{"formula": "Nb3WS7Se", "sg": "P3m1, no. 156", "xc": "GFN1-xTB (tight binding)", "computed band gap [eV]": 0.00}